DFT results

At the HSE06 on r2SCAN geometries level, an O atom (bonded to 1 In, 1 Ga and 2 Zn; 3.12 Å from the defect) at an O vacancy holding one H (charge +1; as H on metal; the missing O was bonded to 2 In, 1 Ga and 1 Zn; nearest metals Zn at 1.8 Å, In at 2.0 Å, In at 2.1 Å, Ga at 2.8 Å and Ga at 3.5 Å) in amorphous In-Ga-Zn oxide (In:Ga:Zn = 3:1:2) (remark: such values missed their lab check; a learned potential made the glass; the sign means little, as η is near 1) shows a quadrupole coupling C_Q of ¹⁷O of -3.00 MHz.
At the harmonic transition-state theory on r2SCAN+rVV10//rev-vdW-DF2 level, EtCp* → cyclo[C(CHCH3)CHCHCHCH]* + H* on Ir(211) (remark: the same calculation in rev-vdW-DF2 missed its lab check on barriers; the barrier may be too low, as DFT didn't follow the whole path) shows a log10 of the forward rate constant in s⁻¹ (200 °C) of 9.6, a log10 of the forward rate constant in s⁻¹ (300 °C) of 10.1, a log10 of the forward rate constant in s⁻¹ (400 °C) of 10.5 and a log10 of the backward rate constant in s⁻¹ (300 °C, per site at unit coverages) of 3.3.
According to r2SCAN-D4//ωB97X-D3(BJ), gaseous TaO(NH2)2 (name: diamidooxotantalum) (remark: not checked against measurements) has a vertical ionization energy of 7.62 eV, an adiabatic ionization energy of 7.07 eV, a vertical electron affinity of 0.54 eV, an adiabatic electron affinity of 0.59 eV and an anion vertical detachment energy of 0.63 eV.
According to RPBE//rev-vdW-DF2, the reaction AlH(N(CH3)3)* → Al(N(CH3)3)* + H* on Al-terminated γ-TiAl(110) (remark: this method puts whole depositions too far uphill) has a reaction energy (each species adsorbed separately) of -0.26 eV.